{"compound": "calcium hydride", "space_group": "Fm-3m", "system": "started as Pbcn", "method": "AM05", "remark": "doubtful: it includes the strain energy of another functional's geometry", "energy relative to the rutile structure [meV/atom]": -100.7}
{"compound": "rutile-type PdF2", "space_group": "P42/mnm", "system": "started as Pnnm", "method": "HSE", "remark": "doubtful: it includes the strain energy of another functional's geometry", "energy relative to the rutile structure [meV/atom]": 0.88}